Simulation summary

At the r2SCAN level, cleavage on the (210) plane of Al (space group Fm-3m) (cut between atomic planes 0.89 Å apart) shows a density of broken bonds of 56.2 per nm² and a longitudinal elastic stiffness along the plane's normal of 150 GPa.